Simulation summary

Compound  Space group  Case  Method  Remark  Result
ordered In$_{0.5}$Al$_{0.5}$P  No. 8  $\mathrm{Ge_{P}}$ (site 1 of 6), 1 out of 18  DFT-PBEsol  doubtful  substitution energy E$_{sub}$ 1.60 eV
Hf5N4  I4/m  (100) surface, 14.2 Å film  r2SCAN+D3(BJ)  -  mean density of states in a window of roughly ±0.2 eV centred on E$_{F}$ 0.446 states/eV per atom
HfZr2O  C2  -  DFT-r2SCAN  -  mean nearest-neighbour (NN) distance of zirconium for a coordination number of 2 2.276 Å; mean nearest-neighbour (NN) distance of hafnium for a coordination number of 2 2.234 Å
Ni6Zn2N  Fm-3m  (111) surface, 16.6 Å film  r2SCAN+rVV10  doubtful: it includes the strain energy of another functional's geometry  surface energy 2.19 J m⁻²
RhPd3  I4/mmm  (100) surface, 7.7 Å film  DFT (LDA)  -  work function 5.40 eV
As$_{2}$Cd  No. 98  $\mathrm{Ru_{Cd}}$, 1 out of 8  DFT-PBEsol  doubtful: the moment doesn't fit the electron count, so bands are partly filled on this k-mesh  M$_{tot}$ per cell 0.511 μB; maximum site-projected spin moment 0.240 μB
MgPtSn  No. 189  $\mathrm{Ni_{Pt}}$ (next to 3 Mg and 6 Sn), 1 out of 9  mBEEF  doubtful: it includes the strain energy of another functional's geometry  substitution energy E$_{sub}$ 0.90 eV
AlAuTa$_{2}$  No. 71  $\mathrm{Cu_{Au}}$, 1 out of 9  DFT-PBEsol  -  substitution energy E$_{sub}$ 0.79 eV